Simulation summary

Within PBEsol ΔSCF on r²SCAN+rVV10 geometries, a surface Cu atom (bonded to 9 Cu, and to Cl and Sn of the adsorbate; level with the adsorbate-free surface's top heavy atom) beside reacted SnCl4 (split into Cl2Sn (on Cu) and 2 × Cl (on Cu)) on bare Cu(111) (coverage 1.14 per nm²) (remark: its lab check passed, but had no case like this; other products may be lower) is found to have a core-level Cu 2p3/2 binding energy (from the Fermi level, calibrated to one measured line) of 932.91 eV and a core-level Cu 2p3/2 binding-energy shift (relative to the substrate's own line) of 0.10 eV.